Computed values

[DFT (PBEsol)] Sr₂ZnS₂F₂ [P4̄m2]: shear modulus (Hill average) = 36.72 GPa, Young's modulus (Hill average) = 92.79 GPa, elastic constant C11 = 131.6 GPa, elastic constant C12 = 27.91 GPa, elastic constant C13 = 46.13 GPa
[PET-OMat-S (machine-learned potential)] Y3PTe2 [P-3m1]: shear modulus (Hill average) = 33.93 GPa, Young's modulus (Hill average) = 86.59 GPa, elastic constant C11 = 109.2 GPa, elastic constant C12 = 33.28 GPa, elastic constant C13 = 51.13 GPa, elastic constant C33 = 90.38 GPa
[DFT-LDA] CsClI₆ [R3̄m]: shear modulus (Hill average) = 6.49 GPa, Young's modulus (Hill average) = 17.05 GPa, Poisson's ratio (Hill average) = 0.314, longitudinal speed of sound in a polycrystal = 2.269 km/s, transverse speed of sound in a polycrystal = 1.181 km/s
[SevenNet-l3i5 (machine-learned potential)] W₄GeSi₇ [Pmm2]: shear modulus (Hill average) = 96.32 GPa, Young's modulus (Hill average) = 251.8 GPa, Poisson's ratio (Hill average) = 0.307, longitudinal speed of sound in a polycrystal = 5.893 km/s, transverse speed of sound in a polycrystal = 3.109 km/s, elastic Debye temperature = 429.9 K
[PET-OMat-S (machine-learned potential)] Y₄Hf₃ZrPb₄ [C2/m]: shear modulus (Hill average) = 28.46 GPa, Young's modulus (Hill average) = 74.71 GPa, Poisson's ratio (Hill average) = 0.313, longitudinal speed of sound in a polycrystal = 3.331 km/s, transverse speed of sound in a polycrystal = 1.739 km/s, elastic Debye temperature = 194.0 K
[PET-OMAD-S (machine-learned potential)] Y₃AlN [Pm3̄m]: shear modulus (Hill average) = 68.52 GPa, Young's modulus (Hill average) = 163.3 GPa, elastic constant C11 = 178.6 GPa, elastic constant C12 = 43.16 GPa, elastic constant C44 = 69.06 GPa, Poisson's ratio (Hill average) = 0.192
[PET-MAD-S 1.6 (machine-learned potential)] Ag₂InF₅ [Immm] (remark: doubtful: the cell is unstable against strain in DFT): shear modulus (Hill average) = 16.18 GPa, Young's modulus (Hill average) = 44.57 GPa, Poisson's ratio (Hill average) = 0.377, longitudinal speed of sound in a polycrystal = 3.699 km/s, transverse speed of sound in a polycrystal = 1.644 km/s, elastic Debye temperature = 225.2 K
[DFT (PBEsol)] NaAuBaTeSe [P2]: shear modulus (Hill average) = 8.57 GPa, Young's modulus (Hill average) = 23.20 GPa, highest zone-centre vibration of the computed cell = 225.3 cm⁻¹, energy of mixing from NaAuBaSe2 and NaAuBaTe2 in the P2/c structure = 7.130 meV/atom, Poisson's ratio (Hill average) = 0.354, longitudinal speed of sound in a polycrystal = 2.534 km/s
[hybrid DFT (HSE06)] HfTiGe2Te2 [P4mm]: shear modulus (Hill average) = 70.56 GPa, Young's modulus (Hill average) = 171.9 GPa, elastic constant C11 = 184.5 GPa, elastic constant C12 = 70.72 GPa, elastic constant C13 = 58.13 GPa, elastic constant C33 = 172.6 GPa
[MACE-MPA-0+D3(BJ) (machine-learned potential)] Zn₄Se₃Te [I4̄2m]: shear modulus (Hill average) = 24.24 GPa, Young's modulus (Hill average) = 64.14 GPa, elastic constant C11 = 80.34 GPa, elastic constant C12 = 50.90 GPa, elastic constant C13 = 51.35 GPa, elastic constant C33 = 76.35 GPa
[PET-OMat-S (machine-learned potential)] Y2HfN3 [P-3m1]: shear modulus (Hill average) = 136.8 GPa, Young's modulus (Hill average) = 329.5 GPa, elastic constant C11 = 363.7 GPa, elastic constant C12 = 93.34 GPa, elastic constant C13 = 98.55 GPa, elastic constant C33 = 364.4 GPa
[PET-MAD-S 1.6 (machine-learned potential)] Ir₄PtAl₅ [P4/mmm] (remark: doubtful: it relaxed to a cell whose proportions differ from the given one's by over 8%): shear modulus (Hill average) = 85.45 GPa, Young's modulus (Hill average) = 223.6 GPa, elastic constant C11 = 258.2 GPa, elastic constant C12 = 168.8 GPa, elastic constant C13 = 158.4 GPa, elastic constant C33 = 264.2 GPa
[DFT-LDA] CaHgBr2 [R-3m]: shear modulus (Hill average) = 7.22 GPa, Young's modulus (Hill average) = 18.71 GPa, elastic constant C11 = 30.22 GPa, elastic constant C12 = 8.86 GPa, elastic constant C13 = 9.86 GPa
[PET-OMat-S+D3(BJ) (machine-learned potential)] YScAl₂N₄ [C2/m]: shear modulus (Hill average) = 114.7 GPa, Young's modulus (Hill average) = 289.2 GPa, Poisson's ratio (Hill average) = 0.261, longitudinal speed of sound in a polycrystal = 8.589 km/s, transverse speed of sound in a polycrystal = 4.883 km/s, elastic Debye temperature = 737.4 K
[PET-OMAD-S (machine-learned potential)] CdZn₃Si₂O₈ [R3̄m]: shear modulus (Hill average) = 64.79 GPa, Young's modulus (Hill average) = 174.4 GPa, elastic constant C11 = 294.1 GPa, elastic constant C12 = 138.3 GPa, elastic constant C13 = 141.3 GPa, elastic constant C33 = 265.4 GPa
[DFT-LDA] Hg₂Mg₂Se₃Te [P4̄m2]: shear modulus (Hill average) = 14.90 GPa, Young's modulus (Hill average) = 40.68 GPa, elastic constant C11 = 78.72 GPa, elastic constant C12 = 34.35 GPa, elastic constant C13 = 44.47 GPa